delafossite copper gallium oxide was studied in RPA@r²SCAN, where its formation energy from the elements equals -1.6 eV/atom.
HfAuIn in F-43m, No. 216 was studied in PBEsol, where its formation energy from the elements equals -0.4 eV/atom.
Within BLYP, TaAgAl in P4/nmm (remark: doubtful: it includes the strain energy of another functional's geometry) is found to have a formation energy from the elements of -0.1 eV/atom.
Mo$_{3}$AlGa$_{2}$Sb$_{3}$ in Fmm2, No. 42 was studied in HSE06, where its formation energy from the elements equals -0.1 eV/atom.
Within RPA@r²SCAN, InSnBi in F-43m, No. 216 is found to have a formation energy from the elements of 0.2 eV/atom.
HfTaB$_{4}$ in P6/mmm, No. 191 was studied in TM, where its formation energy from the elements equals -1.0 eV/atom.
Al2CO in P-4m2 was studied in LDA, where its formation energy from the elements equals -1.4 eV/atom.
Tl$_{4}$AgBr$_{3}$I$_{2}$ in C2/m, No. 12 was studied in PBEsol, where its formation energy from the elements equals -0.7 eV/atom.
BaSbAsO$_{6}$ in P312, No. 149 was studied in HSE06 (remark: doubtful: it includes the strain energy of another functional's geometry), where its formation energy from the elements equals -1.9 eV/atom.
MgCu2Sn in Fm-3m was studied in HSE06, where its formation energy from the elements equals -0.1 eV/atom.
Within optB86b-vdW, TiAgAl$_{5}$ in P4/mmm, No. 123 is found to have a formation energy from the elements of -0.1 eV/atom.
Within LDA, Mg$_{3}$HfZr$_{5}$ in Cm, No. 8 (remark: doubtful: it includes the strain energy of another functional's geometry) is found to have a formation energy from the elements of 0.1 eV/atom.